First-principles data

Crystal, Symmetry, System, Functional, Result
hexagonal La2Al3Ge, "P-6m2, #187", -, r²SCAN, Ge quadrupolar coupling constant CQ (absolute value) 18.7 MHz; highest zero-field quadrupole resonance frequency of the Ge nuclei 3.12 MHz
Mo2AlB2, P4/mbm, -, r²SCAN, N_4d(EF) of Mo in states/(eV·Mo atom) 0.92; N_3p(EF) of Al in states/(eV·Al atom) 0.12; N_2p(EF) of B in states/(eV·B atom) 0.089
tetragonal La5Y, "P4/mmm, #123", -, r²SCAN, closest La–La contact distance 3.75 Å; shortest La–Y distance 3.75 Å
tetragonal GdCo2B2, "I4/mmm, #139", 155Gd Mössbauer spectrum, r²SCAN, Gd IS (vs. SmPd3 source) 0.40 mm/s; gadolinium nuclear quadrupole coupling e²Qq -9.03 mm/s; Vzz(Gd) -20.5 ×10²¹ V/m²; EFG asymmetry parameter η at the Gd site 0.00
orthorhombic ordered Ba0.5Ca0.5Au, "Amm2, #38", -, r²SCAN, Ca quadrupolar coupling constant CQ (absolute value) 1.13 MHz; highest zero-field quadrupole resonance frequency of the Ca nuclei 0.241 MHz
Y2Co2Zn, C2/c, -, r²SCAN, heat of formation -0.1 eV per atom
orthorhombic Y3MgRuIr2Zn2, "Amm2, #38", -, r²SCAN, number of electrons in occupied 3d states per Zn atom 9.9; band center ε_3d − EF of occupied Zn states -7.15 eV
monoclinic Au3In2Sb2, "C2/m, #12", -, r²SCAN, N_5d(EF) of Au in states/(eV·Au atom) 0.091; N_5s(EF) of In in states/(eV·In atom) 0.13; N_5p(EF) of In in states/(eV·In atom) 0.36; N_5s(EF) of Sb in states/(eV·Sb atom) 0.059; N_5p(EF) of Sb in states/(eV·Sb atom) 0.48
hexagonal Eu7H12Br2, "P-6, #174", -, HSE, theoretical minimum direct band gap 2.39 eV
orthorhombic Ba2Cu3Zn, "Fmmm, #69", -, r²SCAN, worst-axis resistivity scaling figure of merit ρ0 × λ 21.2 ×10⁻¹⁶ Ω m²
triclinic Ag5AuCl12, "P-1, #2", -, r2SCAN+rVV10, heat of formation -0.6 eV per atom
triclinic RbCeSn2Br8, "P-1, #2", -, r2SCAN+U, volume magnetization μ0M 0.025 T